Calculated properties

r²SCAN run on La8InGa2 (C2/m) finished: ⟨V_Bader⟩(La) = 30.8 Å3, ⟨V_Bader⟩(In) = 42.5 Å3, ⟨V_Bader⟩(Ga) = 34.3 Å3
r²SCAN run on MnS3TlZr (Cmcm, No. 63) finished: ⟨V_Bader⟩(Tl) = 28.8 Å3, ⟨V_Bader⟩(Mn) = 12.3 Å3, ⟨V_Bader⟩(Zr) = 13.2 Å3, ⟨V_Bader⟩(S) = 26.8 Å3
r2SCAN+rVV10 run on C6H6AgN3O5 (P-1, No. 2) finished: ⟨V_Bader⟩(Ag) = 19.1 Å3, ⟨V_Bader⟩(C) = 8.1 Å3, ⟨V_Bader⟩(O) = 14.6 Å3, ⟨V_Bader⟩(N) = 11.4 Å3, ⟨V_Bader⟩(H) = 3.8 Å3
r²SCAN run on AgAlSi2O6 (C2/c) finished: ⟨V_Bader⟩(Ag) = 19.6 Å3, ⟨V_Bader⟩(Al) = 3.5 Å3, ⟨V_Bader⟩(Si) = 2.8 Å3, ⟨V_Bader⟩(O) = 17.0 Å3
r²SCAN run on Sr3PdIn3Sn2 (P-62m) finished: ⟨V_Bader⟩(Sr) = 20.2 Å3, ⟨V_Bader⟩(Pd) = 27.5 Å3, ⟨V_Bader⟩(In) = 28.6 Å3, ⟨V_Bader⟩(Sn) = 39.2 Å3
r²SCAN run on Ca2NTl2 (P-3m1, No. 164) finished: ⟨V_Bader⟩(Ca) = 14.3 Å3, ⟨V_Bader⟩(Tl) = 34.5 Å3, ⟨V_Bader⟩(N) = 20.5 Å3
r2SCAN+U run on Ba2NbO6Pu (C2/m, No. 12) finished: ⟨V_Bader⟩(Ba) = 23.3 Å3, ⟨V_Bader⟩(Pu) = 17.3 Å3, ⟨V_Bader⟩(Nb) = 8.9 Å3, ⟨V_Bader⟩(O) = 14.1 Å3
r²SCAN run on MgRhZn4 (Pmma, No. 51) finished: ⟨V_Bader⟩(Mg) = 6.2 Å3, ⟨V_Bader⟩(Rh) = 18.8 Å3, ⟨V_Bader⟩(Zn) = 16.5 Å3